Calculated properties

[r2SCAN+rVV10] rock-salt BaTe in Fm-3m: ΔEf = -2.1 eV atom⁻¹; vs measured: formation enthalpy -266 kJ/mol (NaCl type (B1), 298 K)
[r2SCAN+rVV10] ZnGaPO in P2₁, no spin: ΔEf = -1.1 eV atom⁻¹
[r2SCAN] La₄NiTi₂N₇ in Immm: ΔEf = -1.5 eV atom⁻¹
[r2SCAN] MgAu in I41/amd: ΔEf = -0.6 eV atom⁻¹
[r2SCAN+rVV10] BaCdSnTe₄ in Ama2: ΔEf = -0.8 eV atom⁻¹
[r2SCANh] PrY₃H₆ in P-3m1: ΔEf = -0.7 eV atom⁻¹
[r2SCAN] ordered Sc₀.₂In₀.₈N in R3m: ΔEf = -0.4 eV atom⁻¹
[r2SCAN] HfNb₂C₃ in P6₃mc, no spin: ΔEf = -0.8 eV atom⁻¹
[r2SCAN+U] FeF3 in P6322: ΔEf = -2.6 eV atom⁻¹; vs measured: FeF3 (R-3c): formation enthalpy -1042 kJ/mol, or -2.7 eV/atom (298 K)
[r2SCAN+U] Cu₂Au₂TiO₄ in P2₁: ΔEf = -1.4 eV atom⁻¹
[r2SCAN] TaW₂N₅ in Cmcm: ΔEf = -0.6 eV atom⁻¹
[r2SCAN] VPd₂Ge₃ in Pmc2₁, no spin: ΔEf = -0.3 eV atom⁻¹
[r2SCAN] Ir₃Te in P4/nmm: ΔEf = 0.0 eV atom⁻¹
[r2SCAN+rVV10] Cu₃AlAs₂ in Aem2: ΔEf = 0.0 eV atom⁻¹
[r2SCAN] BaAu₂GeS₄ in Pban: ΔEf = -0.9 eV atom⁻¹
[r2SCAN+rVV10] RePdP2 in P2/m: ΔEf = -0.4 eV atom⁻¹
[r2SCAN] Mn₃FeIr₂ in Amm2: ΔEf = -0.3 eV atom⁻¹
[r2SCAN+rVV10] SO in P-1: ΔEf = -0.8 eV atom⁻¹
[r2SCAN+rVV10] GeSb₂S₄ in R-3m: ΔEf = -0.2 eV atom⁻¹
[r2SCAN+U] lammerite (Cu3(AsO4)2) in P21/c: ΔEf = -1.2 eV atom⁻¹; vs measured: formation enthalpy -1522.6 kJ/mol, or -1.2139 eV/atom (298 K)
[r2SCAN] Fe5Pd in P4/mmm: ΔEf = 0.0 eV atom⁻¹
[r2SCAN+rVV10] Sn₂MoO₄ in Pbcn: ΔEf = -1.6 eV atom⁻¹
[r2SCAN] AgZnAlO₃ in P4/nmm: ΔEf = -1.7 eV atom⁻¹
[r2SCAN] Sr2TiSiO6 in P212121: ΔEf = -3.3 eV atom⁻¹